r2SCAN gives a Rh-on-Ru substitution in Sn2Ru (space group No. 140) (site fraction 1/8) a unit cell dimension a of 6.387 angstrom, a c of 5.762 angstrom, a ⟨d⟩ from the doped site to its 10 NNs of 2.818 angstrom and an atomic volume change ΔΩ/Ω_0 of 0.051 %.
r2SCAN gives AlMoV2 (space group No. 131) a unit cell dimension a of 4.791 angstrom and a c of 4.945 angstrom.
r2SCAN gives TaScBa2O6 (space group No. 123) a unit cell dimension a of 4.102 angstrom, a c of 8.327 angstrom, a crystal density of 7.070 g cm⁻³, an average distance from each atom to its closest neighbor of 2.170 angstrom and an average bond length from Ta to its 6 closest atoms of 2.016 angstrom.
r2SCAN gives CuRu3Ta2Ti2 (space group No. 160) a unit cell dimension a of 4.391 angstrom and a c of 21.58 angstrom.
HSE06 predicts that a W-on-Y substitution in β-yttrium disilicate (space group No. 12) (site fraction 1/6) has a unit cell dimension a of 6.819 angstrom, a b-axis length of 8.906 angstrom, a c of 4.710 angstrom, a ⟨d⟩ from the doped site to its 6 NNs of 2.142 angstrom and an atomic volume change ΔΩ/Ω_0 of -2.134 %.
r²SCAN+D3(BJ) predicts that Sn5S6Se4 (space group Cm) has a unit cell dimension a of 13.78 angstrom, a b-axis length of 3.729 angstrom and a c of 14.26 angstrom.
r2SCAN predicts that a Sc-on-La substitution in OsLaRb2O6 (space group No. 225) (site fraction 1/4) has a unit cell dimension a of 8.493 angstrom, a ⟨d⟩ from the doped site to its 6 NNs of 2.322 angstrom and an atomic volume change ΔΩ/Ω_0 of -2.602 %.
r2SCAN gives Al4Ni5Sc (space group No. 123) a unit cell dimension a of 2.898 angstrom, a c of 14.85 angstrom, a crystal density of 5.947 g cm⁻³, an average distance from each atom to its closest neighbor of 2.495 angstrom and a minimum nearest-neighbour distance of 2.454 angstrom.
r2SCAN gives HgZn5SeTe5 (space group Cm) a unit cell dimension a of 16.04 angstrom, a b-axis length of 4.316 angstrom and a c of 10.32 angstrom.
r2SCAN gives Ca2Mg2CuP3 (space group P63/mmc) a unit cell dimension a of 4.141 angstrom and a c of 21.79 angstrom.
r2SCAN predicts that AuSi15C16 (space group Cm) has a unit cell dimension a of 10.21 angstrom, a b-axis length of 12.41 angstrom and a c of 7.411 angstrom.
PBEsol gives a (10-11) thin film of In2Ti3 (≈8-Å-thick layer, film plane {411} in the underlying cubic frame) a unit cell dimension a of 4.651 angstrom, a b-axis length of 10.12 angstrom, an average distance from each atom to its closest neighbor of 2.798 angstrom and a thickness d from the bottommost to the topmost atom of 6.870 angstrom.